L12-ordered AgCu₃, -1% biaxial strain in the (001) plane by PET-OMat-S (machine-learned potential) -> volume 13.2 Å³ per atom